DFT results

Si(100)(2×1) with 0.5 ML OH and 0.5 ML H paired on each dimer, with OH confined to one side of the row, F atom (in a molecule with no bond to the surface; bonded to Cl; accepting an H bond from O; one of 2 alike) of intact adsorbed ClF3, adsorbed at a surface density of 0.85 × 10¹⁴ per cm² by r2SCAN ΔSCF on r2SCAN+rVV10 geometries (remark: the surface is metastable, as it has a lower form; at best metastable, as a reacted form is lower; less sure, as electrons probably drifted into a level that the hole pulls down) -> F 1s binding energy (referenced to the vacuum level of the adsorbate-free surface, calibrated to one measured line) 688.67 eV
reconstructed a-SiO2 surface with free OH groups, further modified with 0.7 HF per nm², recoil ejection of F from the surface, F knocked outward at 0° to the surface normal, no atom higher, 1 F-Si bond to the substrate, 1.45 nm² supercell at 0 K by HSE06 on r2SCAN geometries (remark: not checked against measurements; a learned potential made the glass) -> frozen-geometry removal energy E_rem of neutral F 6.95 eV
Pt on Si's site near the interface of pseudomorphic Si0.75Ge0.25 on Si(001), Si side of interface 1, 1.9 Å in, site bound to 4 Si by hybrid DFT (HSE06) (remark: one site in one model) -> vertical transition level relative to the valence band maximum of Si0.75Ge0.25, q = +1 → 0 0.19 eV, E_relax after vertical transition (+1 → 0) 0.16 eV, vertical transition level relative to the valence band maximum of Si0.75Ge0.25, q = 0 → +1 -0.11 eV, E_relax after vertical transition (0 → +1) 0.14 eV, ΔQ between the relaxed geometries of charge states +1 and 0 2.4 amu^½ Å
amorphous Ga2O3, Ga atom (bonded to 4 O; 3.48 Å from the defect) at an O vacancy (charge 0; the missing O was bonded to 3 Ga; nearest metals Ga at 1.6 Å, Ga at 1.7 Å, Ga at 1.8 Å, Ga at 3.2 Å and Ga at 3.4 Å) by LAK on r2SCAN geometries (remark: such values missed their lab check; a learned potential made the glass) -> ⁷¹Ga NMR quadrupolar coupling parameter C_Q -14.0 MHz
surface obtained by adsorbing 5.0 HBr per nm² on bare a-HfO2, removal of one surface atom as H2O(g), periodic surface cell, 1.20 nm² in area by rev-vdW-DF2//r2SCAN+rVV10 (remark: not checked against measurements; a rebuilt layer, which a real surface needn't reach; an upper bound; one patch of a glass that a learned potential made) -> lowest removal energy found among the sites, with any ligands supplied by the surface 1.36 eV
oxygen vacancy in amorphous indium–tungsten oxide (In:W atomic ratio 5:1), 3-site average, 1 In around the O site, Fermi level at the CBM, chemical potential from ½O2 by hybrid DFT (HSE06) (remark: a learned potential made the glass; not checked against measurements; single trapped electrons weren't searched, and may be lower in hybrids) -> defect formation energy, q = +2 3.55 eV
Ru(0001)-(2×2) with 0.25 ML of O in hcp sites, surface O atom (bonded to Ru, and to Si of the adsorbate; 0.8 Å above the adsorbate-free surface's top heavy atom) beside reacted SiH3(NEt2) (split into C4H11NSi (on O and Ru) and 2 × H (on Ru)), adsorbed at a surface density of 0.99 × 10¹⁴ per cm² by PBEsol ΔSCF on r2SCAN+rVV10 geometries (remark: its lab check passed, but had no case like this; other products may be lower) -> O 1s binding energy (referenced to the Fermi level, calibrated to one measured line) 529.44 eV
amorphous InGaZnO4 slab, bare before 6.0 HCl per nm² were added, recoil ejection of H2O from the surface, one run with H2O recoiling as a unit at an initial 2.936 eV along the outward normal, bound to the surface by 1 O–Ga bond, its O starting 1.87 Å below the uppermost atom, 1.16 nm² supercell at 0 K by r2SCAN molecular dynamics (remark: may be off, as the trajectory didn't conserve energy well; a learned potential made the glass) -> sphere-integrated magnetic moment on the H2O fragment after 140.8 fs 0.00 μB, sphere-integrated magnetic moment on the H2O fragment after 169.3 fs 0.00 μB, sphere-integrated magnetic moment on the H2O fragment after 197.8 fs 0.00 μB
cubic boron monoarsenide, Sn-for-B substitution (Sn_B), in the q = +1 charge state by HSE06 (partly with r2SCAN force constants) + T-matrix (remark: not checked against measurements; from a small supercell, whose images affect the defect strongly) -> lowest-lying phonon scattering resonance frequency, phase-shift derived, sharp or broad 3.1 THz
MgZn3Se4 (P-43m), interstitial Cr, an ordered alloy by r2SCAN with HSE06 band edges (remark: a lower state may be missing; less sure for a partly filled d or f shell; the host's gap may be too narrow) -> double donor level (+2/+1) above Ev 0.79 eV, double donor level (+2/+1) below Ec 1.85 eV
a free-standing (111) film of 6 cation layers cut from monoclinic (P21/c) Hf0.5Zr0.5O2, Hf and Zr in alternate planes, bare, doped with 1 Sr for Hf and 1 O vacancy per 49 Å² cell, dopants in the second cation layer by r2SCAN+rVV10 (remark: not checked against measurements; the k-mesh can miss a band edge) -> IE (dopant-side face) 6.58 eV, ionisation energy of the far face 6.93 eV, E_vac − E_CBM at the surface near the dopants 2.67 eV, EA (far face) 3.02 eV, calculated E_gap (counting any surface states) 3.91 eV
reaction SiI* + H* → HI* + Si* on Si-terminated TaSi2(10-12) precovered with 7.9 Si per nm², slab area 1.53 × 10⁻¹⁴ cm² per cell by r2SCAN+rVV10//rev-vdW-DF2 (remark: the same calculation in rev-vdW-DF2 missed its lab check on clean surfaces' barriers) -> activation energy of the reverse reaction from the separately adsorbed products 0.09 eV